DFT results

Task: estimate the r2SCAN result for (111) cleavage of gallium monoarsenide (F-43m) (complementary Ga- and As-terminated surfaces, initial interplanar distance 2.46 Å at the cleavage plane) (remark: not checked against measurements; may depend on the slab's thickness).
Answer: Griffith work of fracture after relaxation in a 1×1 in-plane cell (both fracture surfaces together) 2.67 J m-2, unrelaxed work of separation (both surfaces combined) 2.70 J m-2 and rigid W_sep per broken bond 2.35 eV